Computed values

InP, Ag-for-In substitution (Ag_In) by DD-RSH-CAM (remark: may be too deep; less sure for a partly filled d or f shell) => trap level E_t − E_v (0/-) 0.39 eV, trap depth E_c − E_t (0/-) 1.06 eV, trap level E_t − E_v (-/2-) 0.79 eV, trap depth E_c − E_t (-/2-) 0.66 eV
reaction C2H6* → 2 CH3* on Al-terminated θ-CuAl2(001) by RPBE//rev-vdW-DF2 => activation energy from the adsorbed reactant 2.96 eV, apparent activation barrier, referenced to the gas-phase reactant 3.04 eV
Hf0.5Zr0.5O2:Ti (Pca2₁, Ti on 12.5% of cation sites), stress-free, one quasi-random Hf14Zr14Ti4O64 cell, uniform polarization reversal with the polar and spacer layers swapping roles by PBEsol (remark: not checked against measurements; another path to the same state is lower) => transition-state energy for polarization switching, relative to the initial polar state 58.5 meV per formula unit
O_N at the 180° (11-20) domain wall in wurtzite AlN, the armchair inversion boundary, charge +1, one defect per 107 Å² of wall by r2SCAN+rVV10 (remark: not checked against measurements; uncorrected for its images' field, which can attract the wall) => energy of attraction between the defect and the domain wall (negative if they repel) 0.109 eV, magnitude of ΔE between the domains on either side of the wall 0.000 eV
amorphous SiO2 with 4.1 OH per nm², band of the bend of OH bonded to Si (one mode per cell) at the reacting site after the step O-H* + O-Hf(NEtMe)3* → (O)2Hf(NEtMe)2* + HNEtMe (earlier: Hf(NEtMe)4 binds at O-H and loses NEtMe as HNEtMe), 1.5 nm² cell by r2SCAN+rVV10 (remark: not checked against measurements; one small patch, and a learned potential made the glass; the product may have lower forms) => IR intensity per cell with the field normal to the surface 3.9 km/mol
Si, Fe at an interstitial site adjacent to an In substitutional (Fe_i–In_Si), charge 0, spin 3/2, about C2v symmetry by HSE06 => integrated spin density summed over all Fe sites 2.75 electrons, integrated spin density summed over all In sites 0.05 electrons, integrated spin density summed over all Si sites 0.20 electrons
MgAgSb (F-43m), r2SCAN structure by LAK + Boltzmann transport with a constant mean free path (remark: the same calculation in r2SCAN missed its lab check; without dispersion, so weakly bound layers or chains may lie too far apart; the mean Hall coefficient's sign depends on the scattering that is assumed) => weak-field ordinary Hall coefficient at 295 K 0.752 ×10⁻¹⁰ m³/C
gaseous tetrakis(ethylmethylamido)hafnium (Hf(NEtMe)4), C atom (bonded to 3 H and C; one of 4 alike), isolated molecule by RPBE ΔSCF on r2SCAN+rVV10 geometries (remark: its lab check passed, but lacked some of these elements) => C 1s binding energy (referenced to the vacuum level, calibrated to one measured line) 290.06 eV, C 1s core-level shift with respect to C bound to 4 H atoms in gaseous CH4 -0.78 eV
bare Mo(110), reaction OctSH → C8H17S* + H* (by C-H scission; OctSH = 1-octanethiol), 1.54 nm² cell by RPBE//r2SCAN+rVV10 (remark: r2SCAN+rVV10 missed its lab check on barriers) => E_a from the adsorbed state 0.92 eV, transition-state energy referenced to the reactants at infinite separation 0.54 eV
amorphous oxide with a metal composition of In:Ga:Zn = 10:1:1, O atom (of a hydroxyl; neighbours Zn at 2.16 Å (which has 4 O), In at 2.31 Å (6 O), In at 2.34 Å (6 O); H at 0.980 Å; 0.98 Å from the defect) at interstitial H (charge -1; as a hydroxyl; nearest metals Zn at 2.5 Å, In at 2.6 Å, In at 2.6 Å, In at 3.0 Å and In at 3.3 Å) by LAK on r2SCAN geometries (remark: such values missed their lab check; a learned potential made the glass; it may ionize in a larger cell; metals trap two of the electrons, and in HSE06 such forms are almost never as stable as charge +1) => C_Q(¹⁷O) -5.98 MHz, asymmetry η_Q of the quadrupole coupling tensor 0.72
graphite (0001) substrate, one impact of a neutral 48 eV Ar atom, incident along the normal, on a line that passes 0.70 Å from C at the top and 0.72 Å from C at the top, slab at 0 K, depths below the host's highest atom, negative above it by r2SCAN molecular dynamics (remark: one trajectory, not a mean) => slab kinetic energy at 34.9 fs 16.64 eV, slab kinetic energy at 70.6 fs 13.13 eV, slab kinetic energy at 102.9 fs 9.25 eV, slab kinetic energy at 113.1 fs 11.80 eV, slab kinetic energy at 122.9 fs 17.96 eV, slab kinetic energy at 141.9 fs 18.74 eV
lone W atom on a substrate-free pristine 1T-TiS2 single layer, where it lands by r2SCAN+rVV10 => atoms-in-molecules (AIM) charge on W 0.90 e, Hirshfeld moment on W 0.00 Bohr magnetons, net magnetic moment (spin) 0 Bohr magnetons, nearest-neighbour W–S distance 2.25 angstrom, nearest-neighbour W–Ti distance 2.76 angstrom
bare amorphous InGaZnO4, Cl atom (bonded to Hf, and to Ga of the surface) of intact adsorbed HfCl4, coverage 0.86 per nm² by PBEsol ΔSCF on r2SCAN+rVV10 geometries (remark: not checked against measurements; one small patch, and a learned potential made the glass) => Cl 2p3/2 BE shift (reference: Cl attached to Hf in HfCl4 vapor) -1.45 eV
K + Ge system (two neutral atoms in free space), lowest electronic state found, the interaction energy over the bare nuclei's repulsion by scalar-relativistic r2SCAN (remark: not checked against measurements) => screening function χ at an internuclear separation of 1.1 Å 0.00879, screening function χ at an internuclear separation of 1.2 Å 0.00642, screening function χ at an internuclear separation of 1.3 Å 0.00467, screening function χ at an internuclear separation of 1.4 Å 0.00341, screening function χ at an internuclear separation of 1.5 Å 0.00250, screening function χ at an internuclear separation of 1.6 Å 0.00184
amorphous oxide with a metal composition of In:Ga:Zn = 4:1:1, O atom (neighbours Ga at 1.85 Å (which has 5 O), In at 2.05 Å (5 O), In at 2.05 Å (4 O)), defect-free, quenched sample 2, 1 eV broadening, energy scale calibrated to ZnO's measured peak by LAK with a full core hole on r2SCAN geometries (remark: such values missed their lab check; a learned potential made the glass) => rising-edge energy at 0.25 Mb in the O K-edge absorption spectrum 532.30 eV, normalized first moment of the O K-edge XAS spectrum over 528–548 eV 538.36 eV, photon energy of the 1st of 2 absorption maxima at the oxygen K edge 534.8 eV, E_peak (O K-edge XAS, 2nd of 2 peaks) 537.4 eV
GaSb (F-43m), Ti_Ga at the (111) CTB, a rotation twin, charge +1 by r2SCAN => net atomic charge of Ti from Bader analysis, site nearest the fault plane 1.35 e, nearest-neighbor distance of Ti on the site nearest the fault plane 2.683 angstrom, Bader charge of Ti far from the fault 1.35 e, nearest-neighbor distance of Ti far from the fault 2.692 angstrom
(0001)-oriented β-Si3N4 with surface concentrations of 6.0 × 10¹⁴ NH2/cm² and 6.0 × 10¹⁴ NH/cm², C atom (in C2H5Zn; bonded to 3 H and C) of the adsorbed product of the step N-H* + ZnEt2 → N-ZnEt* + C2H6, coverage 0.67 per nm² by HSE06 ΔSCF on r2SCAN+rVV10 geometries (remark: not checked against measurements; the product may have lower forms) => core-level C 1s binding-energy shift (relative to C bonded to 3 H and C in gaseous ZnEt2) -1.62 eV
the gas-phase ligand exchange HfCl4 + AlH(CH3)2 → HfHCl3 + Al(CH3)2Cl by collision-limit rate theory on ωB97M-V//ωB97X-D3(BJ) (remark: not checked against measurements; no saddle was found, and the real rate may be far lower) => log10 per-collision reaction probability (upper bound, 100 °C, high-pressure limit) -2.5, log10 per-collision reaction probability (upper bound, 200 °C, high-pressure limit) -1.8, log10 per-collision reaction probability (upper bound, 300 °C, high-pressure limit) -1.4, log10 per-collision reaction probability (upper bound, 400 °C, high-pressure limit) -1.1
the fcc Ir(111) / 12.1 N atoms per nm² / fcc Ir(111) junction, listed from the bottom up, close-packed rows parallel, the two leads aligned by PBEsol (remark: the same calculation in r2SCAN missed its lab check; an idealized interface) => W_sep (weakest cleavage plane) 2.23 J/m2
amorphous indium-gallium oxide (3:1 In:Ga), In atom (with a share of the trapped electrons; neighbours O at 2.10, 2.17, 2.20 and 2.47 Å; nearest metal In at 2.86 Å; 2.66 Å from the defect) at interstitial H (charge -1; as a hydroxyl; nearest metals Ga at 2.4 Å, Ga at 2.5 Å, In at 2.7 Å, Ga at 2.8 Å and In at 3.0 Å) by LAK on r2SCAN geometries (remark: such values missed their lab check, which had only other elements; a learned potential made the glass; it may ionize in a larger cell; metals trap two of the electrons, and in HSE06 such forms are almost never as stable as charge +1; includes a lasting rearrangement of the glass) => indium-115 quadrupolar coupling C_Q -249 MHz, asymmetry η_Q of the quadrupole coupling tensor 0.37
pseudomorphic Os overlayer on Fe(110) by RPBE (remark: the same calculation in r2SCAN+rVV10 missed its lab check on wetting) => formation energy per atom of monolayer 1 relative to the unstrained bulk metal (negative = wetting) 0.66 eV, ΔE per atom for adding monolayer 2 from unstrained bulk metal 1.11 eV, ΔE per atom for adding monolayer 3 from unstrained bulk metal 0.91 eV, Δγ for the first monolayer, bulk-metal reference 1.84 J/m2, E_b(1 ML) = (E_slab + N E_atom − E_ML/slab)/N 6.93 eV, energy cost per atom of placing the first monolayer in the second layer, with the substrate's top layer above it 0.20 eV
oxidation by aqueous H2O2 of the Si–Si bond in silicon modeled as a SiH2(OH)–Si(OH)3 cluster, 3 further explicit waters, etchant at 1 mol/L, multistep oxidation by PBE0-D3(BJ)/SMD//B3LYP-D4 (remark: this method missed its lab check) => activation free energy at 25 °C (largest rise from the reactants or any earlier minimum) 73.7 kJ/mol, log10 of the Eyring rate constant per bond (s⁻¹) at 25 °C and 1 M etchant -0.1
amorphous Si2N2O, reaction Si-O + H2 → Si-H + H-O of one molecule with one Si-O bond, at one 1.68 Å bond picked for a low product, with the attacked Si bonded to 3 O and 1 N, and the leaving O to 2 Si at an angle of 89° to the bond by rev-vdW-DF2 on r2SCAN+rVV10 geometries (remark: barely checked against measurements; a learned potential made the glass; probably about 0.2 eV too low, to judge by coupled cluster on molecules) => transition-state energy relative to the gas-phase molecule and pristine glass 2.33 eV, E_a (from the molecule's lowest state next to the bond) 1.99 eV
t-HfO2, Pd at an interstitial site (Pd_i) by DD-RSH-CAM (remark: this charge state isn't settled) => distance between Pd and its nearest neighbor O in the +4 charge state 1.94 angstrom, distance between Pd and its nearest neighbor O in the +2 charge state 1.94 angstrom, distance between Pd and its nearest neighbor O in the +1 charge state 2.12 angstrom, distance between Pd and its nearest neighbor O in the 0 charge state 2.14 angstrom, distance between Pd and its nearest neighbor O in the -1 charge state 2.19 angstrom
monoclinic (P21/c) HfO2 with Gd on 3.12% of the cation sites and Ta on 3.12% of the cation sites, stress-free, one quasi-random Hf30GdTaO64 cell by r2SCAN+rVV10 => direction-averaged clamped-strain static permittivity 17.6, smallest principal value of ε_r^S (static) 14.4, ε_2^S (static, ε_1^S ≤ ε_2^S ≤ ε_3^S, principal values) 18.4, largest principal low-frequency dielectric constant, clamped (fixed strain) 20.1
hydroxylated anatase TiO2(001), with 4.7 terminal OH per nm², reaction O-Ti(OiPr)3* + O3 → O-Ti(OiPr)2(OCMe2-OOOH)* (oxidant's insertion; following O-H* + Ti(OiPr)4 → O-Ti(OiPr)3* + iPrOH; the grafted Ti is bonded to one O and one OH of the surface), 1.28 nm² cell by r2SCAN+rVV10 => change in activation energy on including ZPE, with the adsorbed state as the initial state -0.13 eV, ZPE contribution to the saddle-point energy relative to the separated reactants -0.09 eV, ZPE contribution to the adsorption energy of the precursor state before reaction 0.05 eV, ZPE contribution to the overall reaction energy, from the separated reactants to the product 0.12 eV
amorphous indium-gallium oxide (1:5 In:Ga), O atom (of a hydroxyl; neighbours Ga at 1.91 Å (which has 4 O), Ga at 1.97 Å (5 O); H at 0.999 Å; 1.0 Å from the defect) at interstitial H (charge +1; as a hydroxyl; nearest metals Ga at 2.3 Å, Ga at 2.4 Å, Ga at 2.5 Å, In at 3.1 Å and In at 3.2 Å) by HSE06 on r2SCAN geometries (remark: such values missed their lab check; a learned potential made the glass) => C_Q(¹⁷O) 5.00 MHz, asymmetry η_Q of the quadrupole coupling tensor 0.76
Cl-covered Pt(111) (5.6 Cl atoms per nm² on the terrace), etch step *PtCl2 + *Cl → PtCl3(g) (the Pt is an adatom, and takes Cl from the terrace), 1.07 nm² cell by transition-state theory on RPBE//r2SCAN+rVV10 (remark: not checked against measurements; its electronic state is in doubt; the products lie above the transition state) => lg(k/s⁻¹) for passage over the barrier at 25 °C 5.2, lg(k/s⁻¹) for passage over the barrier at 250 °C 8.3, lg(k/s⁻¹) for passage over the barrier at 600 °C 9.9
clean W(110) surface, reaction HfCl4 → HfCl3* + Cl* at a full inhibitor layer of N,N-dimethylaniline (bound by PhNMe2 → C8H10N* + ½ H2; 2.0 per nm²), 1.48 nm² cell, gas at 10 Pa by transition-state theory on optB88-vdW//r2SCAN+rVV10 (remark: not checked against measurements; the product can fall back, so it assumes a further step that takes 1 s; with estimated vibrations) => log10 of the net rate per site in s⁻¹ at 150 °C, ignoring competing reactions -5.1, log10 of the net rate per site in s⁻¹ at 250 °C, ignoring competing reactions -6.8, log10 of the net rate per site in s⁻¹ at 350 °C, ignoring competing reactions -8.0
the gas-phase dissociative ionization e⁻ + IrHF2 → IrHF + F⁺ + 2 e⁻ by ωB97M-V//ωB97X-D3(BJ) (remark: not checked against measurements; a ground state's spin is unsure) => thermochemical threshold at 0 K 22.12 eV
N on O's site in amorphous In-Ga-Zn oxide (In:Ga:Zn = 3:1:2), charge +1, as N bonded to an O, with O bonded to In at 2.10 Å, and N bonded to Ga at 1.92 Å, In at 2.16 Å, In at 2.24 Å by r2SCAN (remark: a learned potential made the glass) => O–N bond distance 1.466 angstrom, highest harmonic wavenumber of the defect with the host atoms frozen 859 cm-1, AIM charge q(O) of that atom -0.83 e, AIM charge q(N) of that atom -0.89 e
the gas-phase reaction Ni(CO)3(PH3) → Ni(CO)3 + PH3 by a collision-limit estimate on PBE0-D3(BJ) (remark: not checked against measurements) => log10 of the upper limit to the high-pressure-limit rate constant (s⁻¹) at 200 °C 7.0, log10 of the upper limit to the high-pressure-limit rate constant (s⁻¹) at 300 °C 8.8, log10 of the upper limit to the high-pressure-limit rate constant (s⁻¹) at 400 °C 10.1